DFT results

Crystal, Case, Theory, Zero-point energy correction to the activation energy from the adsorbed state [eV], "Zero-point correction to ETS, with the separated reactants as the zero of energy [eV]", Change in the pre-reaction adsorption energy on including ZPE [eV], "ZPE contribution to the overall reaction energy, from the separated reactants to the product [eV]"
"GaN (0001) surface, 2×2, Ga adatoms, otherwise adsorbate-free", "reaction AsH3(g) → AsH2* + H* (dissociative adsorption; AsH2 goes to the Ga rest atom and H to the Ga adatom) at an adatom and the nearest rest atom (bare Ga and bare Ga), surface cell area 1.05 nm²", r2SCAN+rVV10, -0.12, -0.04, 0.08, 0.04